Computed values

- a bilayer of SnSSe (S-Sn-Se from the bottom) on GaSe in AbbA CaB stacking, sites lettered from the bottom, anions in capitals, strained to a common lattice: rev-vdW-DF2 (remark: not checked against measurements) electrostatic potential step Δφ across the slab (vacuum above minus below) 240.1 mV, wavenumber of the rigid-layer shear mode 15.0 cm-1, LB mode frequency (rigid-layer approximation) 26.7 cm-1
- AbC BaC-stacked PtSSe on PtSe2, with PtSSe ordered Se-Pt-S from the bottom, sites lettered from the bottom, anions in capitals, strained to a common lattice: optB86b-vdW (remark: not checked against measurements) electrostatic potential step Δφ across the slab (vacuum above minus below) -780.1 mV, wavenumber of the rigid-layer shear mode 18.5 cm-1, LB mode frequency (rigid-layer approximation) 27.1 cm-1